{"formula": "lone Pd ad-atom on Mg(0001)", "xc": "r2SCAN+rVV10", "remark": "this method missed its lab check on metal adatoms", "adsorption energy referenced to the isolated gas-phase atom (negative if bound) [eV]": -4.058}